PbS3Sn4Te2 in R3m, (11-20)-oriented surface, 4.3 Å thick layer; PET-OMAD-S (machine-learned potential); surface energy 0.22 J m-2
Co2Rh in P-3m1, (10-10)-oriented surface, 6.8 Å thick layer; PBEsol (remark: doubtful: it includes the strain energy of another functional's geometry); surface energy 2.92 J m-2
HgSTeZn in R3m, (11-20)-oriented surface, 6.5 Å thick layer; MACE-MPA-0 (machine-learned potential); surface energy 0.19 J m-2
cinnabar-type CdTe, (10-10)-oriented surface, 9.1 Å thick layer; PBE+D3(BJ) (remark: doubtful: it includes the strain energy of another functional's geometry); surface energy 0.58 J m-2
wurtzite BP in P63mc, (10-10) surface, 11.0 Å film; PBE+D4 (remark: doubtful: it includes the strain energy of another functional's geometry); surface energy 1.93 J m-2
PtPdSi2 in Pmc21, (010) surface, 12.1 Å film; PBE; surface energy 1.87 J m-2
Al2Ni in Immm, (001)-oriented surface, 12.0 Å thick layer; PBE; surface energy 1.59 J m-2
ordered Hg0.8Zn0.2Te in Imm2, (100)-oriented surface, 6.7 Å thick layer; PBE (remark: doubtful: it includes the strain energy of another functional's geometry); surface energy 0.12 J m-2
Li2Pt3B in P4332, (001) surface, 6.8 Å film; PBEsol; surface energy 1.68 J m-2
tetragonal LaC2 in I4/mmm, (110) surface, 14.0 Å film; r2SCAN; surface energy 0.66 J m-2
ordered Sn0.5Ge0.5O2 in Cmmm, (100)-oriented surface, 16.3 Å thick layer; MACE-MPA-0 (machine-learned potential); surface energy 0.99 J m-2
SrCa in P4/mmm, (110) surface, 11.5 Å film; PBEsol; surface energy 0.64 J m-2